Within GW (G₀W₀@r2SCAN), Si2SeS3 (Cm) is found to have a calculated band-gap energy of 4.5 eV.